Computed values

According to r2SCAN+rVV10 shifted to the HSE06 gap, Rb2LiBaCl5 (space group Cmc21, orthorhombic) has an E_onset (direct absorption, α = 1/μm) of 6.51 eV, a calculated energy difference ΔE (absorption onset minus band gap) of 0.10 eV, an E_onset (direct absorption, α = 10/μm) of 7.30 eV, a direct optical absorption coefficient α at λ = 589 nm of 0.00 per μm and an ideal solar cell efficiency for a 0.5 μm thick absorber with direct absorption only of 0.0 %.
According to r2SCAN+rVV10 shifted to the HSE06 gap, C8H10K2O10 (space group P21/c, monoclinic) has an E_onset (direct absorption, α = 1/μm) of 6.36 eV, a calculated energy difference ΔE (absorption onset minus band gap) of 0.09 eV, an E_onset (direct absorption, α = 10/μm) of 7.01 eV, a direct optical absorption coefficient α at λ = 589 nm of 0.00 per μm and an ideal solar cell efficiency for a 0.5 μm thick absorber with direct absorption only of 0.0 %.
According to r2SCAN+rVV10 shifted to the HSE06 gap, LiSn2IBr4 (space group C2/m, monoclinic) has an E_onset (direct absorption, α = 1/μm) of 3.05 eV, a calculated energy difference ΔE (absorption onset minus band gap) of 0.07 eV, an E_onset (direct absorption, α = 10/μm) of 3.36 eV, a direct optical absorption coefficient α at λ = 589 nm of 0.00 per μm and an ideal solar cell efficiency for a 0.5 μm thick absorber with direct absorption only of 4.1 %.
At the r2SCAN+rVV10 shifted to the HSE06 gap level, CaAgPaS4 (space group Imma, orthorhombic) shows an E_onset (direct absorption, α = 1/μm) of 2.83 eV, a calculated energy difference ΔE (absorption onset minus band gap) of 0.10 eV, an E_onset (direct absorption, α = 10/μm) of 3.03 eV, a direct optical absorption coefficient α at λ = 589 nm of 0.00 per μm and an ideal solar cell efficiency for a 0.5 μm thick absorber with direct absorption only of 6.5 %.